First-principles data

Task: estimate the r²SCAN+rVV10 result for AsS2 (space group P2_1).
Answer: volume per atom 22.7 Å^3/atom

Task: estimate the r²SCAN+rVV10 result for Rb2PdSnTe4 (space group I4/mcm).
Answer: net spin moment 0.00 μB/atom

Q: What does r²SCAN+rVV10 give for TlBi3 (space group Im-3m)?
A: The volume per atom is 32.8 Å^3/atom.

Q: What does Boltzmann equation in PET-MAD, on a structure that the potential relaxed and DFT didn't give for BiB3O6 (BIBO) (space group C2) (temperature: 300)?
A: The average lattice thermal conductivity at 300 K from the Boltzmann transport equation with a machine-learned potential is 4.36 W m-1 K-1, the lattice thermal conductivity along the most conductive direction at 300 K from the Boltzmann transport equation with a machine-learned potential is 7.58 W m-1 K-1, the lattice thermal conductivity along the least conductive direction at 300 K (BTE, machine-learned potential) is 2.14 W m-1 K-1, the lattice thermal conductivity anisotropy ratio κ_max/κ_min at 300 K (BTE, machine-learned potential) is 3.54, the average lattice thermal conductivity without isotope scattering at 300 K from the Boltzmann transport equation with a machine-learned interatomic potential is 4.42 W m-1 K-1 and the MLIP-BTE average phonon linewidth normalized by frequency at 300 K is 4.03 %.